Computed values

crystal & space group & system & functional & remark & result & experiment \\
\hline
AgCuS & Pnma & (010)-oriented surface, 7.9 Å thick layer & DFT (r2SCAN) & - & mean distance to the nearest neighbour 2.268 Å; distance between the film's outermost nuclei 6.794 Å; shortest distance between two atoms 2.140 Å & - \\
TiMoN$_{2}$ & P-3m1 & (10-10)-oriented surface, 12.3 Å thick layer & DFT-PBEsol & - & surface energy 1.81 J/m² & - \\
InGaAl2N4 & Pm & neutral N vacancy (next to 3 Al and 1 Ga), 32-atom cell, from the pure elements & DFT (r2SCAN) & - & defect formation energy 5.86 eV & - \\
In$_{2}$Ga$_{3}$PAs$_{4}$ & I-4m2 & (100)-oriented surface, 4.1 Å thick layer & PBE+D3(BJ) & - & ionization potential 5.10 eV & - \\
4H-SnS2 & P63mc & sheet, 2 layers & PBEsol+D3(BJ) & - & electron affinity 5.24 eV & SnS2 (P-3m1): electron affinity = 4.2 eV \\
GaAl4N5 & C2/m & - & PBE0 & - & computed widest gap near the Fermi level 5.390 eV; computed gap between filled and empty levels 5.390 eV & - \\
antiperovskite Ca3NBi & Pm-3m & - & MACE-MPA-0 (machine-learned potential) & - & longitudinal speed of sound in a polycrystal 4.664 km/s; transverse speed of sound in a polycrystal 2.870 km/s; elastic Debye temperature 327.7 K & - \\
Mg$_{2}$CdZnO$_{4}$ & Cm & - & DFT-PBE & - & elastic Debye temperature 396.5 K & - \\
Ca2SbCl & P3m1 & - & PET-OMAD-S (machine-learned potential) & - & bulk modulus 30 GPa & - \\
ordered Hf$_{0.75}$Ti$_{0.25}$Si$_{2}$ & C222 & - & optB88-vdW & doubtful: it includes the strain energy of another functional's geometry & energy of formation -0.40 eV per atom & - \\
BaSrNF & R3m & - & DFT-PBE & - & volume 22.0 Å³ per atom & - \\
RbYCdN2 & P222 & - & DFT-PBEsol & - & volume 24.1 Å³ per atom & - \\
SnSi$_{2}$Ge$_{3}$ & P3m1 & - & DFT-PBEsol & - & elastic constant C44 39.83 GPa & - \\
CdAs$_{2}$ & I4$_{1}$22 & As-site Se, doped with 6.25% selenium & DFT (r2SCAN) & - & lattice constant a 8.018 Å; lattice constant c 4.806 Å; mean distance from the doped site to its 4 nearest neighbours 2.690 Å; change in volume per atom 1.147 % & - \\
Hf$_{4}$CN$_{3}$ & C2/m & - & DFT (r2SCAN) & - & lattice constant a 5.568 Å; lattice constant b 3.216 Å; lattice constant c 10.64 Å; density 13.59 g/cm³; mean distance to the nearest neighbour 2.259 Å; mean distance from Hf to its 6 nearest neighbours 2.272 Å & - \\
MgInAl$_{2}$Si$_{2}$ & Pmn2$_{1}$ & (100)-oriented surface, 7.9 Å thick layer & PBE+D2 & - & work function 4.12 eV & - \\